Computed values

According to r²SCAN, ZrTiO4 (No. 123) has a mean atomic volume of 10.1 Å³ per atom.
According to PBE+D3(BJ), AlB3N2P2 (No. 156) has a mean atomic volume of 10.6 Å³ per atom.
According to PET-OMAD-S+D3(BJ) (machine-learned potential), In2Al2S5O (No. 5) has a mean atomic volume of 17.3 Å³ per atom.
At the r²SCAN level, Na2YBiSb (P4/nmm) (remark: doubtful: it includes the strain energy of another functional's geometry) shows a ΔHf of -0.39 eV atom⁻¹.